First-principles data

1. orthorhombic BiGaO4 [Cmmm]: r2SCAN Bi 6s partial density of states at the Fermi level per eV per Bi atom 0.001, Bi 6p partial density of states at the Fermi level per eV per Bi atom 0.00, Ga 4s partial density of states at the Fermi level per eV per Ga atom 0.00, Ga 4p partial density of states at the Fermi level per eV per Ga atom 0.00, O 2p partial density of states at the Fermi level per eV per O atom 0.012
2. monoclinic Sc6AgGa3 [P21/m]: r2SCAN electron occupation of the 3d subshell per scandium atom 1.9, occupied Sc 3d band center relative to the Fermi level -1.45 eV, electron occupation of the 4d subshell per silver atom 9.7, occupied Ag 4d band center relative to the Fermi level -5.33 eV, electron occupation of the 4s subshell per gallium atom 1.3, occupied Ga 4s band center relative to the Fermi level -6.48 eV
3. HoRu2Si2 [I4/mmm]: r2SCAN average interband ε₂ between 800 and 2500 nm 23
4. YCuAg [P21/c]: r2SCAN R(450 nm) 48 %, R(550 nm) 59 %, R(633 nm) 65 %, R(650 nm) 66 %